Calculations on the unimolecular gas-phase decomposition of Co(C2H4)2 to Co(C2H4) + C2H4 with ωB97M-V//ωB97X-D3(BJ) (remark: not checked against measurements; spin-contaminated; a ground state's spin is unsure) yield a bond dissociation energy at 0 K of 1.65 eV.
With ωB97M-V//ωB97X-D3(BJ), we obtain for the unimolecular gas-phase decomposition of SnH3(SH) to SnH3 + SH (remark: not checked against measurements) a bond dissociation energy at 0 K of 3.09 eV.
With B2GP-PLYP-D3(BJ)//ωB97X-D3(BJ), we obtain for the gas-phase dissociation SiHMe(OEt)2 → SiH(OEt)2 + CH3 (remark: not checked against measurements) a bond dissociation energy at 0 K of 3.95 eV.
Calculations on the gas-phase dissociation BH(OtBu) → B(OtBu) + H with PBE0-D3(BJ)//ωB97X-D3(BJ) (remark: not checked against measurements) yield a bond dissociation energy at 0 K of 2.46 eV.